{"compound": "the gas-phase dissociative ionization e⁻ + n-C4H10 → nPr + CH3⁺ + 2 e⁻", "system": "parent molecule: butane", "method": "PBE0-D3(BJ)//ωB97X-D3(BJ)", "thermodynamic threshold (T = 0 K) [eV]": 13.65}
{"compound": "the gas-phase dissociative electron attachment e⁻ + RuCpMe(CO) → RuMe(CO)⁻ + Cp", "method": "PBE0-D3(BJ)//ωB97X-D3(BJ)", "remark": "not checked against measurements; a ground state's spin is unsure", "thermodynamic threshold (T = 0 K) [eV]": 2.48}
{"compound": "gas-phase ion-pair production with cation rearrangement (e⁻ + HfCl₃(NSi₂H₆) → HfCl₃⁻ + NSi₂H₆⁺ + e⁻)", "method": "B2GP-PLYP-D3(BJ)//ωB97X-D3(BJ)", "remark": "not checked against measurements", "thermodynamic threshold (T = 0 K) [eV]": 9.60}
{"compound": "the gas-phase dissociative ionization e⁻ + nBuSH → nPr⁺ (rearranged) + CH2SH + 2 e⁻", "system": "parent molecule: 1-butanethiol", "method": "ωB97M-V//ωB97X-D3(BJ)", "remark": "not checked against measurements", "thermodynamic threshold (T = 0 K) [eV]": 10.58}
{"compound": "gas-phase dissociative ionization e⁻ + Si(vinyl)F3 → SiF3⁺ + C2H3 + 2 e⁻", "method": "B2GP-PLYP-D3(BJ)//ωB97X-D3(BJ)", "remark": "not checked against measurements", "thermodynamic threshold (T = 0 K) [eV]": 13.70}
{"compound": "gas-phase dissociative electron attachment e⁻ + GeMe2(NH2)2 → GeMe(NH2)2⁻ + CH3", "method": "PBE0-D3(BJ)//ωB97X-D3(BJ)", "remark": "not checked against measurements", "thermodynamic threshold (T = 0 K) [eV]": 1.98}
{"compound": "the gas-phase dissociative ionization e⁻ + Nb(NH2)3 → Nb(NH2)2 + NH2⁺ + 2 e⁻", "method": "PBE0-D3(BJ)//ωB97X-D3(BJ)", "remark": "not checked against measurements", "thermodynamic threshold (T = 0 K) [eV]": 14.90}
{"compound": "electron-induced dipolar dissociation of gaseous PdOF into F⁻ and PdO⁺", "method": "ωB97M-V//ωB97X-D3(BJ)", "remark": "not checked against measurements", "thermodynamic threshold (T = 0 K) [eV]": 9.17}
{"compound": "reaction SbFCl(g) + e⁻ → SbF⁺(g) + Cl(g) + 2e⁻", "method": "CCSD(T)//ωB97X-D3(BJ)", "remark": "not checked against measurements", "thermodynamic threshold (T = 0 K) [eV]": 11.86}
{"compound": "dissociative electron attachment to gas-phase InH₂Br yielding H⁻ and InHBr", "method": "r2SCAN-D4//ωB97X-D3(BJ)", "remark": "not checked against measurements", "thermodynamic threshold (T = 0 K) [eV]": 2.09}
{"compound": "electron-induced dipolar dissociation of gaseous CH₂I into I⁻ and CH₂⁺", "method": "PBE0-D3(BJ)//ωB97X-D3(BJ)", "remark": "not checked against measurements", "thermodynamic threshold (T = 0 K) [eV]": 10.37}
{"compound": "ionizing electron collision that splits a free NiH molecule to give H + Ni⁺ + 2e", "method": "CCSD(T)//ωB97X-D3(BJ)", "remark": "not checked against measurements", "thermodynamic threshold (T = 0 K) [eV]": 10.47}
{"compound": "gas-phase dissociative ionization e⁻ + Mo(cod) → Mo + cod⁺ + 2 e⁻", "system": "cod: 1,5-cyclooctadiene", "method": "B2GP-PLYP-D3(BJ)//ωB97X-D3(BJ)", "remark": "not checked against measurements", "thermodynamic threshold (T = 0 K) [eV]": 10.55}
{"compound": "the gas-phase dissociative electron attachment e⁻ + ScBr2(NH2) → ScBr(NH2)⁻ + Br", "method": "B2GP-PLYP-D3(BJ)//ωB97X-D3(BJ)", "remark": "not checked against measurements", "thermodynamic threshold (T = 0 K) [eV]": 3.69}
{"compound": "the gas-phase dissociative electron attachment e⁻ + MnMe(CO) → Mn(CO)⁻ + CH3", "method": "ωB97M-V//ωB97X-D3(BJ)", "remark": "not checked against measurements; a structure keeps a stray imaginary mode; spin-contaminated", "thermodynamic threshold (T = 0 K) [eV]": 1.77}
{"compound": "electron-induced dipolar dissociation of gaseous Co(O)H into H⁻ and CoO⁺", "method": "ωB97M-V//ωB97X-D3(BJ)", "remark": "not checked against measurements", "thermodynamic threshold (T = 0 K) [eV]": 10.35}